First-principles data

amorphous SiO₂ with an areal OH density of 4.1 groups/nm², reaction O-H* + SiCl4 → O-SiCl3* + HCl (first ligand exchange), slab model with a 1.45 nm² lateral cell
functional: ωB97M-V//r2SCAN+rVV10
remark: r2SCAN+rVV10 missed its lab check on barriers; one patch of a glass that a learned potential made
activation energy with respect to the adsorbed reactant: 1.20 eV
relative energy of the transition state (zero = separated reactants): 0.55 eV
energy barrier of the reverse surface reaction, from adsorbed products: 1.24 eV
overall energy barrier including desorption (largest rise from any state to a later one): 1.20 eV

(110)-oriented silicon in which every top surface atom carries one H atom, etch step (*Si)(*SiH)SiF2 + HF(g) + H2O(g) → (*SiH)SiF3 + *SiH + H2O(g) (HF breaking the Si-Si back bond, with H2O as the proton's relay; once the site has reacted with 1 HF), simulation box with 1.25 nm² in-plane area
functional: rev-vdW-DF2//r2SCAN+rVV10
remark: r2SCAN+rVV10 missed its lab check on barriers
reaction barrier measured from the adsorbed initial state: 0.78 eV
transition state energy ETS referenced to the free reactants: -0.05 eV
backward activation energy Ea,b (adsorbed products as reference): 1.77 eV
overall energy barrier (largest increase from any state to a subsequent one, including desorption): 0.78 eV